Simulation summary

formula; symmetry; theory; result; experiment
PtSi15B8P8; C2; DFT (r2SCAN); "density 3.23 g/cm³; formation energy with respect to competing phases 118 meV atom⁻¹; cohesive energy 4.92 eV atom⁻¹; density of states at the Fermi level 0.14 per eV per atom"; -
BaNd2CuO5; P4/mbm; DFT (r2SCAN); "density 7.19 g/cm³; formation energy with respect to competing phases -25 meV atom⁻¹"; -
ordered AgIn0.5Al0.5Te2; I-4; DFT (r2SCAN); "density 5.57 g/cm³; formation energy with respect to competing phases 0 meV atom⁻¹; cohesive energy 3.01 eV atom⁻¹"; -
AuBe5-type UNi5; -; DFT (r2SCAN); "density 11.71 g/cm³; cohesive energy 5.00 eV atom⁻¹; density of states at the Fermi level 0.597 per eV per atom"; density = 11.31 g/cm³ (face-centered cubic)